Simulation summary

DFT (r2SCAN) predicts that PbMnO3 in P63/mmc has a net moment of 0.60 μB/atom. DFT (r2SCAN) gives NiPd in No. 166 (+2% biaxial strain in the (0001) plane, other dimensions held) a net moment of 0.59 μB/atom. rSCAN gives MnLa2Ba2O6 in No. 139 a net moment of 0.40 μB/atom. DFT-PBEsol gives GaMnPt2 in No. 225 (on the lattice of Co2MnGa) a net moment of 0.90 μB/atom. revPBE predicts that Fe2Ni in P-3m1 (+0.75% biaxial strain in the (10-10) plane) has a net moment of 1.91 μB/atom. DFT-PBEsol predicts that Bi4CrMo in No. 5 has a net moment of 0.00 μB/atom. PBE+U gives CrGdB3C in No. 55 a net moment of 0.00 μB/atom. WC predicts that Ru3Gd in No. 221 has a net moment of 1.51 μB/atom. DFT-PBEsol gives HfTi3S8 in P4/mmm (at 5 GPa) a net moment of 0.06 μB/atom. DFT-PBEsol gives Ni2CoRu in No. 166 (on the lattice of FeCoNi2) a net moment of 0.58 μB/atom. RPBE gives Fe3CoB4 in Pm a net moment of 0.45 μB/atom. DFT-PBE gives NiAs-type CrSb in P63/mmc a net moment of 1.33 μB/atom. DFT (r2SCAN) predicts that FeB2N3 in R32 has a net moment of 0.33 μB/atom. DFT-PBE predicts that MgCr4Te8 in R-3m has a net moment of 0.83 μB/atom. DFT (LDA) predicts that Cs2ReCl6 in Fm-3m has a net moment of 0.33 μB/atom. HSE03 predicts that FeAgO2 in No. 63 (+3% uniaxial strain along [100]) has a net moment of 0.00 μB/atom. DFT-PBEsol predicts that Bi2Co3S2 in No. 12 has a net moment of 0.10 μB/atom. WC predicts that FeTe in No. 225 (remark: not the ground state) has a net moment of 1.39 μB/atom. DFT-PBE gives CdMnSe2 in R-3m (+0.75% uniaxial strain along [0001]) a net moment of 0.00 μB/atom. DFT-PBEsol predicts that Sr2CdReO6 in Fm-3m has a net moment of 0.10 μB/atom. r2SCAN+rVV10 gives FeMn2SnO6 in R3 (remark: not the ground state) a net moment of 1.29 μB/atom. AM05+U gives MnMgS2 in No. 115 a net moment of 0.00 μB/atom. DFT-PBEsol predicts that Cu3Au-type Zn3Mn (remark: not the ground state) has a net moment of 0.65 μB/atom. DFT (LDA) gives magnetite (Fe3O4) in Fd-3m (remark: not the ground state) a net moment of 1.98 μB/atom. In experiments on Fe3O4 (Fd-3m), the saturation moment per atom is 0.586 μB (inverse spinel, low temperature). optB88-vdW predicts that PdCoNi2 in F-43m has a net moment of 0.84 μB/atom. DFT-PBE predicts that rhodochrosite (MnCO3) in R-3c (-1% biaxial strain in the (0001) plane) has a net moment of 0.00 μB/atom. DFT-PBE predicts that Co4N in No. 221 has a net moment of 1.25 μB/atom. DFT (r2SCAN) predicts that CuCoPtNi in Pmmm (+1.5% biaxial strain in the (100) plane) has a net moment of 0.78 μB/atom. DFT-PBE predicts that Ni5Pt in No. 47 (-3% uniaxial strain along [001]) has a net moment of 0.60 μB/atom. RPBE predicts that FeMnLaGe2 in No. 119 (+4.5% uniaxial strain along [110], other dimensions held) has a net moment of 0.88 μB/atom. DFT (LDA) predicts that PtCoFe2 in No. 63 has a net moment of 1.83 μB/atom. DFT (r2SCAN) predicts that Mn2CaO3 in No. 11 has a net moment of 0.00 μB/atom.